DFT results

Crystal  Symmetry  Method  Net magnetic moment [μB/atom]
zirconium silicon sulfide  No. 129  r2SCAN meta-GGA  0.00
Ca(OCN)2  Fdd2  r2SCAN meta-GGA  0.00